Simulation summary

An O atom (bonded to 1 In, 1 Ga and 1 Zn; 3.04 Å from the defect) at an O vacancy (charge 0; the missing O was bonded to 2 Ga and 1 Zn; nearest metals Ga at 1.4 Å, Zn at 1.4 Å, Ga at 2.1 Å, Zn at 3.5 Å and Zn at 3.6 Å) in amorphous InGaZnO4 (cooled at 3 K/ps) was studied in r²SCAN (remark: such values missed their lab check; a learned potential made the glass), where its ¹⁷O quadrupolar coupling constant C_Q equals 3.36 MHz and its asymmetry parameter η of the electric field gradient tensor equals 0.52.